DFT results

Formula	Case	Functional	Remark	Result
gas-phase reaction Si(CH3)2(N(CH3)2)2 + SiH(NH2)3 → SiH(CH3)2(N(CH3)2) + Si(NH2)3(N(CH3)2)	second reactant: a molecular model of a hydride on nitride; surface modeled: silicon nitride	transition-state theory with Eckart tunneling on PW6B95-D3(BJ)//ωB97X-D3(BJ)	not checked against measurements	log₁₀[k$_{∞}$(100 °C)/(cm³ molec⁻¹ s⁻¹)] -29.6; log₁₀[k$_{∞}$(200 °C)/(cm³ molec⁻¹ s⁻¹)] -27.0; log₁₀[k$_{∞}$(300 °C)/(cm³ molec⁻¹ s⁻¹)] -25.2; log₁₀[k$_{∞}$(400 °C)/(cm³ molec⁻¹ s⁻¹)] -24.0
non-crystalline In–Ga–Zn oxide with [In]:[Ga]:[Zn] = 1:3:6	O atom (bonded to 1 Ga and 3 Zn; 3.86 Å from the defect) at an O vacancy holding one H (charge -1; as H on metal; the missing O was bonded to 1 In, 1 Ga and 1 Zn; nearest metals Ga at 2.1 Å, Zn at 2.3 Å, Zn at 3.1 Å, In at 3.4 Å and Zn at 3.5 Å)	DFT (r2SCAN)	not checked against measurements; a learned potential made the glass; it may ionize in a larger cell; metals trap two of the electrons, and in HSE06 such forms are almost never as stable as charge +1; without the cell's charged background, about 0.2 eV higher per unit of positive charge; with the core hole its sign may differ	O 1s binding energy shift in the initial-state approximation, relative to the O mean in the pristine film 0.49 eV; ΔE$_{B}$(O 1s, initial state) with respect to the same site in the defect-free cell 0.12 eV
amorphous SiO$_{2}$ with 4.1×10¹⁴ OH/cm²	reaction O-H* + Ru(PhEt)(Et-chd) → O-Ru(PhEt)(Et-chd·H)* (Ru(PhEt)(Et-chd) = (1-ethyl-1,4-cyclohexadiene)(ethylbenzene)ruthenium), 1.45 nm² cell, gas at 10 Pa	transition-state theory on HSE06-D3(BJ)//r2SCAN+rVV10	r2SCAN+rVV10 missed its lab check on sticking probabilities; a higher saddle may lie on the way; a lower path may exist; an approximate top, which may be no true saddle; one patch of a glass that a learned potential made; the adsorbed and transition states count from slightly different forms of the surface; the slab has a lower form	activation energy for reaction out of the adsorbed state from the Arrhenius equation at 250 °C 0.55 eV; log10 of the rate constant from the adsorbed state in s⁻¹ at 250 °C 7.4; log10 of forward reaction events per site per second at 250 °C, disregarding the reverse reaction 3.9
post-reaction complex for the gas-phase ligand metathesis NbF$_{5}$ + AlI$_{3}$ → NbF$_{4}$I + AlFI$_{2}$	singlet	PW6B95-D3(BJ)//ωB97X-D3(BJ)	not checked against measurements	enthalpy relative to the separated reactants at 298 K -124.2 kJ/mol
the gas-phase ion-pair formation e⁻ + RuO2I → RuOI⁺ + O⁻ + e⁻	-	PBE0-D3(BJ)//ωB97X-D3(BJ)	not checked against measurements; a ground state's spin is unsure	thermodynamic threshold energy at 0 K 12.35 eV
β-Si$_{3}$N$_{4}$(0001) functionalized with NH$_{2}$ at 6.0/nm² and NH at 6.0/nm²	band of the symmetric N-C stretch of CH3 bonded to N (mixed with the rock of CH3 bonded to N; 2 modes per cell) at the reacting site after the step N-H* + SiMe2(NMe2)2 → N-SiMe(NMe2)2* + CH4, 1.5 nm² cell	rev-vdW-DF2	not checked against measurements; the product may have lower forms	integrated IR absorption intensity per cell, polarised along the surface normal 39 km/mol
stack of α-In2Se3 (fourfold side down), α-In2Se3 (fourfold side down) and α-In2Se3 (fourfold side up) (bottom to top) in AbBcA CbBaC AcBbA stacking	sites lettered from the bottom, anions in capitals	DFT-LDA	not checked against measurements; rough, as the gap is nearly or fully closed; the LDA lacks long-range dispersion	interlayer binding energy per van der Waals gap 11.07 meV Å⁻²
hydroxylated m-ZrO$_{2}$($\bar{1}$11) at a bridging OH coverage of 4.5 nm⁻²	Cl atom (bonded to Mo) of intact adsorbed MoO2Cl2, coverage 0.75 per nm²	r2SCAN ΔSCF on r2SCAN+rVV10 geometries	not checked against measurements; a bond of the surface opens	Cl 2p3/2 core-level shift (CLS) from the line of Cl bound to Mo in gas-phase MoO$_{2}$Cl$_{2}$ -2.80 eV; Cl 2p3/2 CLS in the initial-state approximation, relative to Cl bonded to Mo in isolated MoO$_{2}$Cl$_{2}$ molecules -1.43 eV; final-state term of ΔBE(Cl 2p3/2) vs. gas-phase MoO$_{2}$Cl$_{2}$ (reference Cl bonded to Mo) -1.37 eV
a-InGaZnO$_{4}$ (cooling rate 3 K/ps)	Zn atom (neighbours O at 1.91, 1.96 and 2.00 Å; H at 1.64 Å; nearest metal Zn at 2.56 Å; 1.64 Å from the defect) at interstitial H (charge -1; as H on metal; nearest metals Zn at 1.6 Å, Zn at 1.8 Å, Ga at 2.8 Å, Ga at 3.0 Å and In at 3.1 Å)	HSE06 on r2SCAN geometries	such values missed their lab check; a learned potential made the glass; usually not the lowest form at this charge	QCC C_Q for Zn-67 -14.4 MHz; asymmetry η$_{Q}$ of the quadrupole coupling tensor 0.72
gaseous AlH2Ph	name: dihydrido(phenyl)aluminium	B2GP-PLYP-D3(BJ)//ωB97X-D3(BJ)	not checked against measurements	vertical ionization energy 9.28 eV; first adiabatic ionization energy 8.97 eV; vertical electron affinity EA_v 0.12 eV; adiabatic electron affinity 0.35 eV; VDE of the anion 0.97 eV
clean α-Al$_{2}$O$_{3}$(0001) surface	etch step *Al + *OH + HF(g) → *Al-F + H2O(g) (HF turning OH into H2O; once the site has reacted with 1 HF), 1.37 nm² cell	HSE06-D3(BJ)//r2SCAN+rVV10	not checked against measurements; a barrierless path may exist; a higher saddle may lie on the way; a lower path may exist; a surface atom is also pulled from its site; the saddle covers only a later part of the step	E(TS) − E(adsorbed state) 1.95 eV; energy of the TS referenced to the separated reactants 1.32 eV
clean (001) surface of C54-type TiSi$_{2}$	HfCl4 adsorbed on a full inhibitor layer of bis(dimethylamino)dimethylsilane (bound by SiMe2(NMe2)2 → SiC4H12N* + C2H6N*; 1.3 per nm²), 1.57 nm² cell	optB88-vdW//r2SCAN+rVV10	not checked against measurements; it binds more strongly between the inhibitors; the slab has a lower form	adsorption energy for molecular (undissociated) adsorption, negative if favourable -0.49 eV
reaction CoCp(CO)2* + H* → Co(CO)2* + CpH* on Si-terminated CoSi2(111)	-	optB88-vdW//rev-vdW-DF2	this method puts whole depositions too far uphill	ΔE$_{r}$ (each adsorbed species calculated separately) -0.85 eV
the gas-phase dissociative ionization e⁻ + Sc(OH)3 → Sc(OH)2⁺ + OH + 2 e⁻	-	ωB97M-V//ωB97X-D3(BJ)	not checked against measurements	thermodynamic threshold energy at 0 K 11.38 eV
2H-phase WS$_{2}$ (P63/mmc) with 2% V-for-W substitution (dopant concentration 3.7×10²⁰ cm⁻³)	bulk layered crystal, periodic array of neutral dopants, at the undoped r2SCAN+rVV10 lattice, no spin-orbit coupling	TASK on r2SCAN+rVV10 geometries	the same calculation in HSE06 missed its lab check	calculated Δ(E$_{C}$ − E$_{V}$) on doping for the host-like band edges -0.040 eV
amorphous SiO2 on amorphous InGaZnO4	In atom (bonded to 4 O at 1.95 to 2.20 Å; 3.1 Å from the defect's centre; 0.7 Å into the amorphous SiO2 from the interface) at an O vacancy with added H (charge +3; 1.2 Å into the amorphous InGaZnO4 from the interface) in a stack	HSE06 ΔSCF	atoms' shifts narrowly missed their lab check; one small model of the interface; includes a wider rearrangement of the stack; atoms move off their sites; the passivant doesn't stay bonded at the defect	E$_{B}$(In 3d, with defect) − E$_{B}$(In 3d, same atom without defect) 1.60 eV